Simulation summary

gaseous [(CuCl)2]⁺, doublet, cation of: copper monochloride dimer by ωB97X-D3(BJ) -> Cu-Cu distance 2.669 Å, shortest Cu-Cl distance 2.192 Å